Computed values

rev-vdW-DF2 gives Ge2 I3 Pr4 [P-3m1, No. 164] an average volume per atom of 34 Å3/atom.
r2SCAN predicts that the (0 1 0) surface of Ag1 Fe1 O7 V2 [P-1, No. 2] has an IP of 6.6 eV.
r2SCAN+rVV10 gives Br1 P1 Sr2 [R-3m, No. 166] a lattice thermal conductivity κa at room temperature from r2SCAN BTE calculations of 2.88 W m-1 K-1, a κL along b at room temperature (r2SCAN, phonon BTE) of 2.88 W m-1 K-1, a c-axis lattice thermal conductivity at room temperature from the Boltzmann transport equation with r2SCAN of 1.77 W m-1 K-1, a MFP below which phonons contribute 50% of κ_lat at room temperature (r²SCAN, BTE) of 13.1 nm, an isotope-pure κph at room temperature, averaged over directions (BTE, r2SCAN) of 2.53 W m-1 K-1 and a τ_4ph⁻¹/τ_tot⁻¹ for heat-carrying modes (r2SCAN-BTE, T = 300 K) of 22.3 %.
r2SCAN gives the (201) surface of CaAuGa [Pnma] an electron work function of 3.3 eV.
r2SCAN+U predicts that Fe1 O5 Sb1 Sr1 [C2/c, No. 15] has a largest local moment of 3.79 μB, a μ0M of 0.00 T and an energy advantage of parallel spin alignment over the best alternative arrangement of -18 meV per magnetic atom.
r2SCAN+rVV10 with the gap of HSE06, with independent particles gives ZnSnSb2 [I-42d] a 193 nm k value of the film of 2.37, a n (film, λ = 193 nm) of 0.99 and a thickness for OD 3 at 193 nm of 47 nm.
r2SCAN+rVV10 gives the (0 1 0) surface of Hg2 S1 Se2 Zn1 [Cmc2₁, No. 36] a specific surface energy of 0.4 J/m2.
In the lab, Sr(N3)2 (Fddd) shows a density of 2.73 g/cm³. r2SCAN predicts that strontium diazide [Fddd, No. 70] has a density ρ of 2.73 g/cm3, an energy above the convex hull of competing phases of 53 meV per atom and a crystal binding energy relative to isolated atoms of 4.59 eV atom⁻¹.
r2SCAN predicts that CuPt2S4 [P2/m] has a heat of formation of -0.4 eV atom⁻¹.
Boltzmann equation in r2SCAN gives Li1 O4 Sc1 Si1 [Pnma, No. 62] a coherence fraction κC/(κP + κC) at room temperature from r2SCAN BTE calculations of 13.01 %, a κL anisotropy (max/min) at room temperature from the r²SCAN phonon BTE of 1.37, a worst-direction phonon thermal conductivity kph at room temperature (Boltzmann transport, r2SCAN) of 3.99 W m-1 K-1, an average relative linewidth ⟨Γ/ω⟩ at room temperature from the r2SCAN phonon Boltzmann equation of 3.49 %, a direction-averaged lattice contribution to the thermal conductivity at room temperature from Boltzmann transport theory at the r2SCAN level of 4.80 W m-1 K-1 and an average lattice thermal conductivity at room temperature for a grain size of 20 nm (r2SCAN) of 2.53 W m-1 K-1.
a fit to the RPA's screening (on r2SCAN's bands) gives O6 Pb2 Sb1 Y1 [C2/c, No. 15] a range-separation parameter μ of 1.36 Å⁻¹.
r2SCAN gives In3 Pd5 [Pbam, No. 55] a computed energy band gap of 0.0 eV.
strained cells' stresses (r2SCAN+rVV10) gives Ag1 K2 Ta1 Te4 [Fddd, No. 70] a longitudinal elastic stiffness given to AMSET of 26 GPa.
Boltzmann equation in r2SCAN+U gives Fe14 O15 [P-1, No. 2] a mean phonon Γ/ω at room temperature (r2SCAN+U BTE) of 3.19 %.
r2SCANh, of the electrons alone, at long wavelengths predicts that LiZnAsO4·H2O [Pna21] has a linear birefringence of 0.033 and a n of 1.597.
Experimentally, CaWO4 (I41/a) has an electronic permittivity of 3.75 (scheelite, along c). r2SCAN gives CaWO4 [I41/a] an electronic part of the relative permittivity at the r²SCAN level of 3.65.